HSE06-D3(BJ)//r²SCAN+rVV10 gives the reaction O-H* + Ti(OiPr)4 → O-Ti(OiPr)3* + iPrOH (first ligand exchange) on hydroxylated wurtzite ZnO(0001) surface with a bridging OH density of 5.6 nm⁻² (1.08 nm² surface cell) (remark: not checked against measurements; the polar slab has an unscreened field) an E_ads of the unreacted molecule (negative = bound) of -2.74 eV, an energy of reaction between isolated reactants and isolated products of -1.97 eV, an energy of reaction from isolated reactants to adsorbed products, before any product desorbs of -2.14 eV and an energy cost of desorbing the gaseous product from the surface of 0.17 eV.

HSE06 hybrid DFT gives N replacing O, plus added H, near the interface of an amorphous SiO2 layer on amorphous InGaZnO4 (at a depth of 1.1 Å in amorphous InGaZnO4 from interface 2) (remark: one site in one model; shallow levels aren't counted; the passivant doesn't stay bonded at the defect; includes a wider rearrangement of the stack; a more oxidized form may be more stable; a charge that is stable in HSE06 wasn't tried in r2SCAN) a thermodynamically stable charge state with EF at the valence band maximum of amorphous InGaZnO4 of 6 e and a stable charge q with the Fermi energy at the amorphous InGaZnO4 conduction-band edge of 0.00 e.

HSE06 on r²SCAN geometries gives an O atom (bonded to 1 In and 2 Ga; 3.82 Å from the defect) at an O vacancy (charge +2; the missing O was bonded to 1 In and 2 Ga; nearest metals Ga at 1.8 Å, In at 1.9 Å, Ga at 2.9 Å, Ga at 3.2 Å and In at 3.7 Å) in non-crystalline In-Ga oxide of metal composition In:Ga = 1:1 (remark: such values missed their lab check; a learned potential made the glass) a C_Q (e²qQ/h) of ¹⁷O of 5.35 MHz.

HSE06 hybrid DFT gives a defect pair of a substitutional tin impurity at the gallium site and a substitutional cadmium impurity at the gallium site (Sn_{Ga}–Cd_{Ga}) in GaN (gallium(III) nitride) (charge +1, spin 1/2, about Cs symmetry, nucleus: Ga with 4 N at 1.94 to 1.95 Å, 4.35 Å from the atom with the most spin, mean of 2 alike) (remark: the isotropic part lacks core polarization) a Fermi contact term for ⁶⁹Ga of -13.0 MHz and a Ga-69 dipolar hyperfine constant A_dip (A∥ = A_iso + 2A_dip) of 0.85 MHz.

r²SCAN with HSE06 band edges predicts that interstitial Pd in rhombohedral YOF (space group R-3m) (in the growth that favours it most, with chemical potentials relative to the elements of 0 eV for Pd) (remark: a lower state may be missing; an unsure finite-size correction; not checked against measurements) has a formation energy E_f of the defect with charge +4 for a Fermi level at the top of the valence band of -3.31 eV and a formation energy E_f of the defect with charge +3 for a Fermi level at the top of the valence band of -2.30 eV.

r2SCAN meta-GGA gives an O atom (bonded to 3 Ga; 3.03 Å from the defect) at an O vacancy holding one H (charge +1; as H on metal; the missing O was bonded to 4 Ga; nearest metals Ga at 1.9 Å, Ga at 2.2 Å, Ga at 2.3 Å, Ga at 2.5 Å and Ga at 3.3 Å) in non-crystalline In-Ga oxide of metal composition In:Ga = 1:5 (remark: such values missed their lab check; a learned potential made the glass) a C_Q (e²qQ/h) of ¹⁷O of 4.95 MHz and a ηQ of 0.88.

r²SCAN ΔSCF on r²SCAN+rVV10 geometries predicts that a C atom (bonded to H and 2 C, and to 3 Mo of the surface) of intact adsorbed MgCp2 on bare Mo(110) (coverage 0.89 per nm²) (remark: not checked against measurements; partly dissociated, with a bond stretched by over 18%) has a core-level C 1s binding-energy shift (relative to C bonded to H, 2 C and Mg in gaseous MgCp2, after adding the adsorbate-free surface's work function) of -0.39 eV, an initial-state part of the C 1s shift (relative to C bonded to H, 2 C and Mg in gaseous MgCp2, after adding the adsorbate-free surface's work function) of 2.43 eV and a final-state (screening) part of the C 1s shift (relative to C bonded to H, 2 C and Mg in gaseous MgCp2, after adding the adsorbate-free surface's work function) of -2.82 eV.

rev-vdW-DF2 gives the band of the Si-N stretch of NH2 bonded to Si (2 modes per cell) at the reacting site before the step N-H* + Hf(NEtMe)4 → N-Hf(NEtMe)3* + HNEtMe on Si(100)-(2×1), with one NH2 and one H on each dimer, and every NH2 on the same side of the row (1.2 nm² cell) (remark: not checked against measurements) an infrared intensity per cell for polarization perpendicular to the surface of 18 km/mol.

HSE06 hybrid DFT predicts that a defect pair of a substitutional carbon impurity at the nitrogen site and a substitutional carbon impurity at the nitrogen site (C_{N}–C_{N}) in AlN (aluminum nitride) (charge +3, spin 1/2, about Cs symmetry, nucleus: N with 4 Al at 1.85 to 1.90 Å, 3.33 Å from the atom with the most spin) has an atomic p spin population ρp (PAW sphere) of 0.016 electrons.

DD-RSH-CAM predicts that a substitutional silicon impurity at the nitrogen site (Si_{N}) in YAl3N4 (space group #8) (ordered-alloy cell, site 2a, Al coordination number 4, mean interatomic distance to these Al atoms 2.02 Å) (remark: a lower state may be missing; this method missed its lab check) has an ε(+4/+3) − Ev of 2.14 eV and an Ec − ε(+4/+3) of 2.12 eV.

r²SCAN-D4/SMD//B3LYP-D4 gives the breaking of the Sc-N bond in a cluster model of ScN, ScF2(H2O)-NHSc(OH)2(H2O), on reaction with HF2⁻ in the aqueous phase (3 additional explicit water molecules, 1 M etchant, pathway in which the metal first binds the incoming group) (remark: this method missed its lab check; the metal has fewer neighbors than in many solids, so may react far more easily than its film; the metal may hold too few waters; ωB97M-V's barriers on metals are below measured ones; forms with a further bridge, which can be much lower, were left out) a ΔG‡(25 °C, largest rise from reactants or any earlier minimum) of 33.2 kJ/mol and a log10 of the Eyring rate constant per bond (s⁻¹) at 25 °C and 1 M etchant of 7.0.

harmonic transition-state theory on optB88-vdW//rev-vdW-DF2 gives CH2CNH(ads) → CH2CN(ads) + H(ads) on HfN(100) with mixed Hf/N termination (remark: the same calculation in rev-vdW-DF2 missed its lab check on barriers) a log10(kf/s⁻¹) at 200 °C of 3.1, a log10(kf/s⁻¹) at 300 °C of 4.9, a log10(kf/s⁻¹) at 400 °C of 6.2, a lg(k_rev/s⁻¹) at 300 °C, site-normalised, unit coverages of -1.9 and a log10 of the reactive sticking coefficient at 300 °C of 0.0.

transition-state theory on RPBE gives a Bi monomer at a close-packed step on Ni(100) (remark: the same calculation in r2SCAN+rVV10 missed its lab check on barriers) a hopping rate per path along the step edge, at its foot, at 25 °C of 3.1e+07 s⁻¹, a hopping rate per path along the step edge, at its foot, at 100 °C of 2.8e+08 s⁻¹, a hopping rate per path along the step edge, at its foot, at 250 °C of 3.3e+09 s⁻¹ and a hopping rate per path along the step edge, at its foot, at 400 °C of 1.3e+10 s⁻¹.

TASK on r²SCAN geometries gives orthorhombic MgZnO2 (Pmc2₁) doped with Nb at 3.12% of the Zn sites, i.e. 6.6×10²⁰ Nb per cm³ (atomically ordered alloy, neutral dopants on a regular lattice, r2SCAN cell of the dopant-free crystal, SOC off) (remark: not checked against measurements) an EF relative to the CB edge (undoped host, rigid bands, equal number of added electrons) of 0.687 eV and a D(EF) for rigid bands of the pure host at matched electron density of 1.6e+21 per eV per cm³.

HSE06 hybrid DFT predicts that wurtzite GaN co-doped with Sr (4.17% of cation sites) and Ge (4.17% of cation sites) (fully relaxed Ga44Sr2Ge2N48 supercell, one special quasi-random structure) (remark: this method missed its lab check) has a calculated energy band gap (counting any defect levels) of 2.83 eV.

optB88-vdW//rev-vdW-DF2 predicts that the reaction Ni(CH3N(CH3)CH2CHN(CH3)CH3)Cl2* → NiCl2* + CH3N(CH3)CH2CHN(CH3)CH3* on Ni-terminated δ-Ni2Si(100) (axes b < a < c) (remark: the same calculation in rev-vdW-DF2 missed its lab check) has an energy barrier for the surface reaction from the adsorbed initial state of 0.04 eV.